{"compound": "aqueous Si-O scission with the H3PO4/H3O⁺ pair as the etchant (Si(OSiH3)2(OH)-OSiH3 cluster for SiO2)", "system": "1 M pre-complexed etchant, +3 explicit H2O, associative route", "method": "ωB97M-V/C-PCM//B3LYP-D4", "remark": "this method missed its lab check; the change with temperature is unreliable", "log10 of the reaction rate per bond in 1/s from the Eyring equation at 80 °C with the preassociated etchant complex at 1 M": -2.2, "log10 of the reaction rate per bond in 1/s from the Eyring equation at 160 °C with the preassociated etchant complex at 1 M": -1.7}
{"compound": "H2O2-mediated oxidation of the Si–Si bond of Si(OH)3-Si(SiH3)2GeH3 (a molecular model of SiGe) in water", "system": "explicit solvation by 3 extra waters, 1 molar etchant, oxidation in more than one elementary step", "method": "PBE0-D3(BJ)/SMD//B3LYP-D4", "remark": "this method missed its lab check; the change with temperature is unreliable", "log10 of the pseudo-first-order Eyring rate constant per bond in s⁻¹ at 80 °C and 1 mol/L etchant": -1.7}
{"compound": "Si–Si cleavage step in silicon wet etching by aqueous HF2⁻ with NH4⁺ (cluster model SiH2F-SiH3)", "system": "1 M pre-complexed etchant, +3 explicit H2O, associative route", "method": "LC-ωPBE-D3(BJ)/SMD//B3LYP-D4", "remark": "this method missed its lab check; the change with temperature is unreliable", "log10 of the reaction rate per bond in 1/s from the Eyring equation at 80 °C with the preassociated etchant complex at 1 M": -1.6}
{"compound": "the aqueous cleavage of the Si-O bond of Si(OH)2-O in the ring Si(OH)2O(SiH2O)4 (a cluster model of SiO2) by H2F3⁻", "system": "3 further explicit waters, etchant at 1 mol/L, associative path", "method": "r2SCAN-D4/SMD//B3LYP-D4", "remark": "this method missed its lab check; the change with temperature is unreliable", "log10 of the pseudo-first-order Eyring rate constant per bond in s⁻¹ at 80 °C and 1 mol/L etchant": 6.7}
{"compound": "cleavage of the Si–O bond in Si(OH)3-OH by aqueous HF2⁻", "system": "6 additional explicit H₂O, etchant at 1 mol L⁻¹, associative reaction path", "method": "ωB97M-V/C-PCM//B3LYP-D4", "remark": "this method missed its lab check; the change with temperature is unreliable", "log10 of the pseudo-first-order Eyring rate constant per bond in s⁻¹ at 80 °C and 1 mol/L etchant": 3.2}
{"compound": "the aqueous oxidation of the Ge-Si bond of GeH(SiH3)2-SiH3 (a cluster model of SiGe) by peracetic acid with HF", "system": "3 further explicit waters, etchant at 1 mol/L, its parts already together, one-step oxidation", "method": "ωB97M-V/C-PCM//B3LYP-D4", "remark": "this method missed its lab check; the change with temperature is unreliable; ωB97M-V's barriers for Ge and SiGe are far above those from measured etch rates", "log10 of the reaction rate per bond in 1/s from the Eyring equation at 80 °C with the preassociated etchant complex at 1 M": -7.7}
{"compound": "HF2⁻-mediated Zr–O bond scission in the ZrO2 model cluster Zr(OH)3-OZr(OH)3 in water", "system": "4 extra explicit H2O, [etchant] = 1 M, incoming ligand coordinates to the metal first", "method": "r2SCAN-D4/SMD//B3LYP-D4", "remark": "this method missed its lab check; the change with temperature is unreliable; the metal has fewer neighbors than in many solids, so may react far more easily than its film; the metal may hold too few waters; ωB97M-V's barriers on metals are below measured ones; forms with a further bridge, which can be much lower, were left out", "log10 of the pseudo-first-order Eyring rate constant per bond in s⁻¹ at 80 °C and 1 mol/L etchant": 5.5}
{"compound": "Ti–N bond-breaking reaction of Ti(OH)3-NHTi(OH)3 (a cluster representing an oxidized titanium nitride surface) with Cl⁻ in water", "system": "3 extra explicit H2O, [etchant] = 1 M, incoming ligand coordinates to the metal first", "method": "PBE0-D3(BJ)/SMD//B3LYP-D4", "remark": "this method missed its lab check; the change with temperature is unreliable; the metal has fewer neighbors than in many solids, so may react far more easily than its film; the metal may hold too few waters; ωB97M-V's barriers on metals are below measured ones; forms with a further bridge, which can be much lower, were left out", "log10 of the pseudo-first-order Eyring rate constant per bond in s⁻¹ at 80 °C and 1 mol/L etchant": 8.7}